Calculated properties

We ran transition-state theory on ωB97M-V//r2SCAN+rVV10 on the reaction O-H* + Ru(EtCp)2 → O-Ru(EtCp)* + EtCpH (Ru(EtCp)2 = bis(ethylcyclopentadienyl)ruthenium) at a full inhibitor layer of pivalic acid (bound by tBuCOOH + OH* → C5H9O2* + H2O; 2.8 per nm²), less one molecule per cell, on amorphous SiO2 film surface with an areal OH density of 4.1/nm² (in-plane cell area 1.45 nm², pressure of the gas 10 Pa) (remark: not checked against measurements; one patch of a glass that a learned potential made; the separated products may be too high; the slab has a lower form; with estimated vibrations) and found that its Arrhenius activation energy for desorption of the gaseous product at 250 °C is 1.09 eV and its common logarithm of k_des in s⁻¹ for the volatile product at 250 °C is 7.2.